DFT results

- WMoSi4 (C2/m): GGA-PBEsol minimum first-shell distance around Mo 2.603 Å, maximum first-shell bond length around molybdenum 2.619 Å
- W3MoS2Se6 (Pm): PBE+D3(BJ) minimum first-shell distance around Mo 2.409 Å, maximum first-shell bond length around molybdenum 2.530 Å
- TaW2Mo (P2/m): GGA-PBEsol minimum first-shell distance around Mo 2.739 Å, maximum first-shell bond length around molybdenum 2.757 Å
- W2Mo2SeTe7 (Pm): PBE+D3(BJ) minimum first-shell distance around Mo 2.531 Å, maximum first-shell bond length around molybdenum 2.847 Å
- ZrMoS4 (P2/m): rev-vdW-DF2 minimum first-shell distance around Mo 2.451 Å, maximum first-shell bond length around molybdenum 2.452 Å
- W2Mo2S5Se3 (Pm): PBE+D3(BJ) minimum first-shell distance around Mo 2.400 Å, maximum first-shell bond length around molybdenum 2.530 Å
- WMo4S10 (Cm): PBE+D3(BJ) minimum first-shell distance around Mo 2.397 Å, maximum first-shell bond length around molybdenum 2.408 Å